Task: estimate the r2SCAN with semicore states result for the 96 O atoms in amorphous InGaZnO4 quenched at 3 K/ps (quenched, defect-free, sample ID 2) (remark: such values missed their lab check; a learned potential made the glass).
Answer: ¹⁷O C_Q magnitude averaged over all sites 3.85 MHz, average absolute ¹⁷O NQCC (C_Q) across the 54 sites bonded to 3 metal cations 4.76 MHz and average absolute ¹⁷O NQCC (C_Q) across the 42 sites bonded to 4 metal cations 2.67 MHz